Computed values

Calculations on Hf2Ti9SbO24 (P1) with DFT-HSE06 yield a volume of 10.7 Å3/atom. Calculations on La13Ir3O24 (R-3) with the study of doping limits (r2SCAN, against HSE06's band edges) yield an n-type doping limit below the conduction band minimum of 2.70 eV.